Computed values

Cu2YBaGe2 (space group P-3m1) by MS-B86bl → E_form -0.6 eV/atom
Ga4MgSr (space group P6/mmm) by PET-OMAD-S (machine-learned potential) → softest optical mode frequency at q = 0 (negative if unstable) 71.22 cm⁻¹
CdCs2GeO4 (space group I-4) by DFT (PBEsol) → static ε_r 15
CH4N2O (space group P2_12_12) by rVV10 (remark: doubtful) → unit-cell edge length a 3.889 angstrom, cell parameter along the b axis 7.065 angstrom
Ta2GaSe2 (space group R-3m), +1.5% biaxial strain in the (0001) plane by r2SCAN+D3(BJ) → V/N 20 Å³ per atom
ilmenite-type ZnGeO3 by DFT (PBEsol) → strong-absorption onset (α = 10 μm⁻¹) 4.007 eV, power reflection coefficient at 589 nm 13.96 %, index of refraction at 589 nm 2.193, k (589 nm) 0.000, index of refraction at 193 nm 2.283, k (193 nm) 0.707
FeGe2 (space group I4/mcm), +1% uniaxial strain along [100] by r2SCAN meta-GGA → length of lattice vector c 4.902 angstrom, calculated density 7.698 g/cm^3, average nearest-neighbor distance 2.523 angstrom, smallest first-neighbour distance of iron 2.451 angstrom, longest Fe–X distance (X = first-shell neighbor) 2.568 angstrom, mean ε_trans -0.061 % [expt.: unstrained FeGe2 (Fe2B type, I4/mcm): a = 5.899, c = 4.991 Å; unstrained FeGe2 (tetragonal, I4/mcm): density 7.7 g/cm³]
PbCd2Se2Te (space group P3m1) by MACE-MPA-0 (machine-learned potential) → V/N 35 Å³ per atom
CoNi3Si8 (space group Cmmm), +2.25% biaxial strain in the (010) plane by r2SCAN meta-GGA → longest Co–X distance (X = first-shell neighbor) 2.318 angstrom, ε_zz (z normal to the (010) plane) -2.500 %
MgPSe3 (space group R-3) by DD-r2SCANH → computed direct gap E_g,dir 3.336 eV
NaLa2TaO6 (space group P21/c), +1.6% biaxial strain in the (100) plane by DFT (PBEsol) → computed bandgap energy 4.0 eV
W6IrRh (space group Pm-3) by HSE06 hybrid DFT → V/N 15 Å³ per atom